First-principles data

Formula  System  Theory  Remark  Magnitude of the vacuum-level offset between the two faces [eV]
T-phase (P42/nmc) Hf0.5Zr0.5O2 (101) film with 5 layers of metal ions and vacuum on both sides  indexed with a = 3.6 Å, b = 3.6 Å, c = 5.2 Å, alternating Hf/Zr layers, coverage of 2 H2O per 45 Å² surface cell on each side  LDA on r²SCAN+rVV10 geometries  not checked against measurements; it may have no barrier to the lower form; sensitive to the arrangement of H; only metastable  0.15